Crystal & Case & Functional & Remark & Core-level Co 2p3/2 binding-energy shift (relative to the substrate's own line) [eV] & Initial-state part of the Co 2p3/2 shift (relative to the substrate's own line) [eV] & Final-state (screening) part of the Co 2p3/2 shift (relative to the substrate's own line) [eV] \\
\hline
bare Co(0001) surface & surface Co atom (bonded to 9 Co, and to Cl and Ta of the adsorbate; 0.1 Å above the adsorbate-free surface's top heavy atom; one of 2 alike) beside intact adsorbed TaCl5, adsorbed at an areal density of 1.19/nm² & r2SCAN ΔSCF on r2SCAN+rVV10 geometries & its lab check passed, but had no case like this; about the mean of a spin-split line & -0.09 & -0.15 & 0.06 \\